{"compound": "rhombohedral LaFeO3", "space_group": "R-3c", "method": "r²SCAN", "mass density [g/cc]": 6.624, "average nearest-neighbour interatomic distance [Å]": 2.086, "unit-cell parameter a [Å]": 5.605, "unit-cell edge length c [Å]": 13.42, "average bond length from Fe to its 6 closest atoms [Å]": 2.009, "experiment": "LaFeO3 (orthorhombic perovskite, Pbnm, Pnma): density = 6.705 g/cm³ (powder, XRD Rietveld refinement)"}
{"compound": "Ag3Ba2Ge3InLi", "space_group": "P-4m2, tetragonal", "method": "r²SCAN", "mass density [g/cc]": 6.544, "average nearest-neighbour interatomic distance [Å]": 2.850, "unit-cell parameter a [Å]": 4.629, "unit-cell edge length c [Å]": 11.11, "average bond length from In to its 4 closest atoms [Å]": 2.794, "average bond length from Ge to its 4 closest atoms [Å]": 2.711}
{"compound": "SrCaCu2Cl8 (strontium calcium copper chloride)", "space_group": "I422, tetragonal", "method": "GGA-PBEsol", "mass density [g/cc]": 3.228, "average nearest-neighbour interatomic distance [Å]": 2.371, "unit-cell parameter a [Å]": 6.716, "unit-cell edge length c [Å]": 12.28, "average bond length from Sr to its 8 closest atoms [Å]": 2.955, "average bond length from Ca to its 8 closest atoms [Å]": 2.855}
{"compound": "Sr4LiAg3Te4F4", "space_group": "I-42m", "method": "HSE", "mass density [g/cc]": 5.785, "average nearest-neighbour interatomic distance [Å]": 2.681, "unit-cell parameter a [Å]": 6.141, "unit-cell edge length c [Å]": 19.30, "average bond length from Li to its 8 closest atoms [Å]": 2.945, "average bond length from Ag to its 8 closest atoms [Å]": 2.972}
{"compound": "LaYAu2Ge2", "space_group": "Imm2", "method": "r²SCAN", "mass density [g/cc]": 9.343, "average nearest-neighbour interatomic distance [Å]": 2.751, "unit-cell parameter a [Å]": 4.409, "lattice parameter b [Å]": 16.11, "unit-cell edge length c [Å]": 7.679, "average bond length from La to its 12 closest atoms [Å]": 3.267}
{"compound": "As4Ga2In6PSb3", "space_group": "Fmm2, orthorhombic", "method": "r²SCAN", "mass density [g/cc]": 5.455, "average nearest-neighbour interatomic distance [Å]": 2.605, "unit-cell parameter a [Å]": 8.667, "lattice parameter b [Å]": 8.705, "unit-cell edge length c [Å]": 24.60, "average bond length from Sb to its 4 closest atoms [Å]": 2.746}
{"compound": "Ta6FeIr intermetallic", "space_group": "Pm-3, cubic", "method": "r²SCAN", "mass density [g/cc]": 16.72, "average nearest-neighbour interatomic distance [Å]": 2.612, "unit-cell parameter a [Å]": 5.097, "average bond length from Ta to its 14 closest atoms [Å]": 2.962}
{"compound": "Zr7TaC4 (zirconium tantalum carbide)", "space_group": "P3m1, trigonal", "method": "r²SCAN", "mass density [g/cc]": 7.115, "average nearest-neighbour interatomic distance [Å]": 2.257, "unit-cell parameter a [Å]": 6.600, "unit-cell edge length c [Å]": 5.368, "average bond length from Zr to its 3 closest atoms [Å]": 2.308, "average bond length from Ta to its 3 closest atoms [Å]": 2.164}
{"compound": "CaMg5Al2 intermetallic", "space_group": "C2/m, monoclinic", "method": "GGA-PBEsol", "mass density [g/cc]": 1.966, "average nearest-neighbour interatomic distance [Å]": 2.908, "average bond length from Al to its 9 closest atoms [Å]": 2.985}
{"compound": "Ag2Pt2AlGa intermetallic", "space_group": "Pm, monoclinic", "method": "r²SCAN", "mass density [g/cc]": 12.40, "average nearest-neighbour interatomic distance [Å]": 2.608, "unit-cell parameter a [Å]": 7.012, "lattice parameter b [Å]": 2.843, "unit-cell edge length c [Å]": 9.440, "cell angle beta (conventional cell) [°]": 90.36}
{"compound": "KRbCoF6", "space_group": "F-43m", "method": "r²SCAN", "mass density [g/cc]": 3.414, "average nearest-neighbour interatomic distance [Å]": 2.096, "unit-cell parameter a [Å]": 8.334, "average bond length from Rb to its 12 closest atoms [Å]": 2.956, "average bond length from K to its 12 closest atoms [Å]": 2.956}
{"compound": "AgAuCs2P2Rb2", "space_group": "C2, monoclinic", "method": "HSE", "mass density [g/cc]": 4.941, "average nearest-neighbour interatomic distance [Å]": 3.002, "unit-cell parameter a [Å]": 7.881, "lattice parameter b [Å]": 10.68, "unit-cell edge length c [Å]": 6.418, "cell angle beta (conventional cell) [°]": 90.26}
{"compound": "VW2Fe4Ga", "space_group": "Pmmm", "method": "r²SCAN", "remark": "doubtful", "mass density [g/cc]": 11.16, "average nearest-neighbour interatomic distance [Å]": 2.555, "unit-cell parameter a [Å]": 2.984, "lattice parameter b [Å]": 4.221, "unit-cell edge length c [Å]": 8.407, "average bond length from V to its 8 closest atoms [Å]": 2.555}
{"compound": "Mg6TlIn3Ga6 intermetallic", "space_group": "C2, monoclinic", "method": "GGA-PBEsol", "mass density [g/cc]": 5.636, "average nearest-neighbour interatomic distance [Å]": 2.953, "unit-cell parameter a [Å]": 6.052, "lattice parameter b [Å]": 17.88, "unit-cell edge length c [Å]": 6.068, "cell angle beta (conventional cell) [°]": 92.31}
{"compound": "Cd6NiPtAu4 intermetallic", "space_group": "I4/mmm, tetragonal", "method": "r²SCAN", "mass density [g/cc]": 13.24, "average nearest-neighbour interatomic distance [Å]": 2.862, "unit-cell parameter a [Å]": 4.281, "unit-cell edge length c [Å]": 23.48, "average bond length from Pt to its 12 closest atoms [Å]": 2.867, "average bond length from Ni to its 12 closest atoms [Å]": 2.867}
{"compound": "Lu2V3O8 (lutetium vanadium oxide)", "space_group": "C2/m, monoclinic", "method": "r²SCAN", "mass density [g/cc]": 6.931, "average nearest-neighbour interatomic distance [Å]": 2.005, "unit-cell parameter a [Å]": 10.90, "lattice parameter b [Å]": 5.847, "unit-cell edge length c [Å]": 5.059, "cell angle beta (conventional cell) [°]": 110.4}
{"compound": "HfTi5Te18", "space_group": "P1", "method": "rVV10", "mass density [g/cc]": 6.539, "average nearest-neighbour interatomic distance [Å]": 2.865, "unit-cell parameter a [Å]": 7.126, "lattice parameter b [Å]": 9.716, "unit-cell edge length c [Å]": 10.79, "average bond length from Hf to its 8 closest atoms [Å]": 3.022}
{"compound": "Hf4Ir3RhAs4 (hafnium iridium rhodium arsenide)", "space_group": "P-43m, cubic", "method": "r²SCAN", "mass density [g/cc]": 12.53, "average nearest-neighbour interatomic distance [Å]": 2.624, "unit-cell parameter a [Å]": 6.076, "average bond length from Rh to its 8 closest atoms [Å]": 2.623, "average bond length from Ir to its 8 closest atoms [Å]": 2.634}
{"compound": "MgSn4Se5", "space_group": "C2/m", "method": "HSE", "mass density [g/cc]": 5.671, "average nearest-neighbour interatomic distance [Å]": 2.846, "unit-cell parameter a [Å]": 13.95, "lattice parameter b [Å]": 4.184, "unit-cell edge length c [Å]": 10.31, "cell angle beta (conventional cell) [°]": 119.6}
{"compound": "Hf3Fe intermetallic", "space_group": "Cmcm, orthorhombic", "method": "r²SCAN", "mass density [g/cc]": 12.89, "unit-cell parameter a [Å]": 3.218, "unit-cell edge length c [Å]": 8.754, "average bond length from Hf to its 2 closest atoms [Å]": 2.559}
{"compound": "BeZnSe2 (beryllium zinc selenide)", "space_group": "Pmc21, orthorhombic", "method": "GGA-PBEsol", "mass density [g/cc]": 4.938, "average nearest-neighbour interatomic distance [Å]": 2.280, "unit-cell parameter a [Å]": 3.782, "lattice parameter b [Å]": 6.603, "unit-cell edge length c [Å]": 6.257, "average bond length from Se to its 4 closest atoms [Å]": 2.335}
{"compound": "Ti2WCo3Al3 intermetallic", "space_group": "Amm2, orthorhombic", "method": "GGA-PBEsol", "mass density [g/cc]": 7.338, "average nearest-neighbour interatomic distance [Å]": 2.427, "unit-cell parameter a [Å]": 3.974, "lattice parameter b [Å]": 10.30, "unit-cell edge length c [Å]": 5.942, "average bond length from Al to its 9 closest atoms [Å]": 2.540}
{"compound": "MnS2Se2Y2", "space_group": "Imma, orthorhombic", "method": "GGA-PBEsol", "mass density [g/cc]": 4.345, "average nearest-neighbour interatomic distance [Å]": 2.526, "unit-cell parameter a [Å]": 7.878, "lattice parameter b [Å]": 7.934, "unit-cell edge length c [Å]": 11.13, "average bond length from S to its 4 closest atoms [Å]": 2.641}
{"compound": "CuHg2BSeS3", "space_group": "P1", "method": "r²SCAN", "mass density [g/cc]": 6.738, "average nearest-neighbour interatomic distance [Å]": 2.154, "mean nearest-neighbour distance of S [Å]": 1.929, "mean nearest-neighbour distance of Se [Å]": 2.121}